Calculated properties

* trigonal Ba2CoZnO2S2 (#156), +1.2% (0001) biaxial strain: PBEsol+DMFT largest long-lived d-shell local moment in the paramagnetic state 2.827 μB, largest unscreened (instantaneous) d-shell local moment 2.862 μB
* rhombohedral CaCrCl6 (#148): DFT-HSE06 enthalpy of formation -1.48 eV per atom